Calculated properties

At the DFT-LDA level, In5AlAs2Sb4 [No. 156] (ε_biax = -1% in the (0001) plane) shows a theoretical E_g of 0.00 eV.
At the HSE06 hybrid DFT level, Pb2TeBrCl [C2/m] shows a theoretical E_g of 2.34 eV.